- α-V2Cu3O8 (P-1, No. 2): DFT (r2SCAN) square root of the a-axis mean-square displacement of O at 298 K 0.101 Å, b-axis RMS displacement of O at 298 K 0.125 Å, rms thermal displacement of O atoms parallel to c at 298 K 0.105 Å
- Sn3As4 (P-43m, No. 215): HSE06 + SOC relaxation-time-normalized electrical conductivity of the undoped crystal at 600 K 0.00034 ×10¹⁸ per Ω m s, relaxation-time-normalized electrical conductivity of the undoped crystal at 900 K 0.022 ×10¹⁸ per Ω m s
- InPdMg2 (P4/mmm, No. 123): DFT (r2SCAN) superconducting critical temperature T_c at μ* = 0.10 0.00 K, superconducting critical temperature T_c at μ* = 0.16 0.00 K
- C16H20CoO10 (P-1, No. 2): r2SCAN+rVV10 and HSE06 vibrational frequency with the highest IR intensity 3504 cm^-1, integrated intensity of the strongest infrared absorption band 4073 km/mol, sum of infrared (IR) band intensities 23723 km/mol, frequency of the highest polar LO mode 3581 cm^-1
- CuYS2 (P2_12_12_1, No. 19), hole transport: HSE06 + SOC Seebeck coefficient S at T = 300 K and doping concentration 1e+18 cm⁻³ 548 uV/K, Seebeck coefficient S at T = 300 K and doping concentration 1e+19 cm⁻³ 353 uV/K, Seebeck coefficient S at T = 300 K and doping concentration 1e+20 cm⁻³ 177 uV/K, Seebeck coefficient S at T = 300 K and doping concentration 1e+21 cm⁻³ 75 uV/K
- CuSbS3 (R-3, No. 148), at 300 K: r2SCAN+rVV10 lattice thermal conductivity κ_L in the a direction 18 W/mK, LTC along the b-axis 18 W/mK, κ_lat (c axis) 2.3 W/mK
- AgSe2O5 (C2/c, No. 15), at 300 K: r2SCAN+rVV10 size of cubic forces relative to harmonic forces in per cent for classical thermal motion 17, percentage contribution of four-phonon processes to the scattering of heat-carrying phonons 12, off-diagonal contribution to lattice thermal conductivity in percent 10
- GeP2S6 (R3, No. 146), n-type conduction: HSE06 + SOC Seebeck coefficient S at T = 300 K and doping concentration 1e+18 cm⁻³ -392 uV/K, Seebeck coefficient S at T = 300 K and doping concentration 1e+19 cm⁻³ -210 uV/K, Seebeck coefficient S at T = 300 K and doping concentration 1e+20 cm⁻³ -128 uV/K, Seebeck coefficient S at T = 300 K and doping concentration 1e+21 cm⁻³ -75 uV/K